[r2SCAN+rVV10] Ba2Bi2O5 (P2_1/c, #14): density = 7.77 g/cm³, energy above competing phases = -36 meV/atom, cohesive energy = 4.77 eV/atom
[r2SCAN meta-GGA] Ta4NbMo3 (Pmmm, #47): density = 13.52 g/cm³, energy above competing phases = 23 meV/atom, cohesive energy = 7.03 eV/atom, states at Fermi level = 0.92 per eV per atom
[r2SCAN+rVV10] Ag3BiSe2S2 (C2, #5): density = 6.28 g/cm³, energy above competing phases = 147 meV/atom, cohesive energy = 3.01 eV/atom
[r2SCAN+rVV10] MgTiPt2 (Fm-3m, #225): density = 12.41 g/cm³, energy above competing phases = 51 meV/atom, cohesive energy = 5.62 eV/atom, states at Fermi level = 0.63 per eV per atom
[r2SCAN+rVV10] CuAlTeSe (Cc, #9): density = 5.12 g/cm³, energy above competing phases = 15 meV/atom, cohesive energy = 3.81 eV/atom
[r2SCAN+U] SrBiGaTiO6 (R3, #146): density = 6.96 g/cm³, energy above competing phases = 32 meV/atom
[r2SCAN meta-GGA] Zr40Si10N21 (Amm2), no spin: density = 6.47 g/cm³, cohesive energy = 6.69 eV/atom, states at Fermi level = 0.389 per eV per atom
[DFT (PBEsol)] ScHf3N4 (Pm-3m, #221): density = 11.69 g/cm³, energy above competing phases = -1 meV/atom, states at Fermi level = 0.26 per eV per atom
[r2SCAN+rVV10] scheelite-type strontium molybdate: density = 4.76 g/cm³, energy above competing phases = -245 meV/atom, cohesive energy = 6.01 eV/atom [experiment: density = 4.662 g/cm³ (298 K)]
[r2SCAN meta-GGA] Ti8CO4 (P-4m2, #115): density = 5.09 g/cm³, energy above competing phases = 106 meV/atom, cohesive energy = 6.22 eV/atom, states at Fermi level = 0.71 per eV per atom
[r2SCAN meta-GGA] In2(TeO3)3 (Pnma, #62): density = 6.13 g/cm³, energy above competing phases = -29 meV/atom, cohesive energy = 4.04 eV/atom
[PBE0] Sc7In8NbF48 (R-3): density = 3.44 g/cm³, energy above competing phases = 21 meV/atom
[r2SCAN+U] Zn4Cr3Sb(P2O7)4 (P1, #1): density = 4.07 g/cm³, energy above competing phases = 83 meV/atom
[r2SCAN+U] Sr5Cr5O14 (R-3m, #166): density = 5.07 g/cm³, energy above competing phases = 19 meV/atom, states at Fermi level = 0.39 per eV per atom
[r2SCAN+rVV10] TmCuSe2 (P3m1, #156): density = 7.34 g/cm³, energy above competing phases = 8 meV/atom [experiment: TmCuSe2 (trigonal, P-3): density = 7.04 g/cm³ (direct density measurement)]
[r2SCAN+rVV10] SiS2 (silicon disulfide) (P2_1/c, #14): density = 2.23 g/cm³, energy above competing phases = -460 meV/atom, cohesive energy = 4.41 eV/atom [experiment: SiS2 (Ibam): density = 2020 kg/m³ (298 K), cohesive energy = 4.21 eV per atom (heats of formation)]